Crystal; Symmetry; Functional; Bulk modulus B [GPa]
CaSiTeO6; P-6c2, no. 188; r2SCAN; 130